Simulation summary

La2BaO3 (P-3m1) was studied in LDA, where its average DOS within approximately ±0.2 eV of the Fermi level equals 0.368 states/eV per atom.